{"compound": "IrO2", "space_group": "P42/mnm", "system": "Pt impurity, rich limits from the elemental reference phases or the onset of spontaneous vacancy formation, neglecting secondary compound phases", "method": "PBEsol on r2SCAN geometries", "remark": "the same calculation in r2SCAN missed its lab check; this route is in doubt", "equilibrium activation energy of diffusion by Ir vacancies, from its most stable site (Ir-rich) [eV]": 7.59, "equilibrium activation energy of diffusion by Ir vacancies, from its most stable site (O-rich) [eV]": 4.93}